DFT results

formula & symmetry & case & theory & remark & isotropic ²⁹Si hyperfine parameter A$_{iso}$ [MHz] & ²⁹Si anisotropic hyperfine parameter b (with A∥ = a + 2b) [MHz] \\
\hline
diamond cubic Si & Fd-3m & Cl on Si's site, charge +2, spin 1/2, about C2v symmetry, nucleus: Si with 4 Si at 2.35 to 2.36 Å, 5.68 Å from the atom with the most spin, mean of 4 alike & hybrid DFT (HSE06) & the isotropic part lacks core polarization & -13.7 & -0.98 \\
β-silicon nitride & - & $\mathrm{H_{i}}$-$\mathrm{V_{N}}$ pair, charge -3, spin 1/2, on the N site with 3 Si at a mean 1.74 Å, about Cs symmetry, nucleus: Si with 1 H at 1.57 Å, 3 N at 1.96 to 2.06 Å and 2 Si at 2.38 Å, with the most spin & hybrid DFT (HSE06) & the isotropic part lacks core polarization & -813 & -8.28 \\
3C-silicon carbide & - & $\mathrm{V_{C}}$ center, 3C polytype, charge +1, spin 1/2, about Cs symmetry, nucleus: Si with 3 C at 1.86 to 1.90 Å, with the most spin & PBEsol on HSE06 geometries & not a gapped ground state in this method; the isotropic part lacks core polarization & -52.4 & -7.26 \\
zinc blende SiGe & - & $\mathrm{Cu_{Si}}$ center, an ordered alloy, charge 0, spin 1/2, about Cs symmetry, nucleus: Si with 4 Ge at 2.40 to 2.41 Å, 5.99 Å from the atom with the most spin & DD-PBE0 on HSE06 geometries & not the lowest state that a search found; not HSE06's ground state; probably depends on the cell's size; a mean over unlike nuclei or directions; sensitive to the k-mesh; rough, as it's sensitive to the k-mesh; the isotropic part lacks core polarization & -19.3 & -5.28 \\
quartz (silicon dioxide) & P3$_2$21 & $\mathrm{V_{O}}$-$\mathrm{F_{O}}$ pair, charge 0, spin 1/2, about C1 symmetry, nucleus: Si with 3 O at 1.62 to 1.63 Å and 1 Si at 2.40 Å, 2.4 Å from the atom with the most spin & r2SCAN on HSE06 geometries & the isotropic part lacks core polarization & -243 & -12.1 \\
disilicon dinitride oxide & Cmc2$_1$ & $\mathrm{V_{N}}$-$\mathrm{O_{N}}$ pair, charge -1, spin 1/2, about C1 symmetry, nucleus: Si with 1 O at 1.63 Å and 3 N at 1.71 to 1.73 Å, 5.26 Å from the atom with the most spin & hybrid DFT (HSE06) & the isotropic part lacks core polarization & -29.7 & -2.07 \\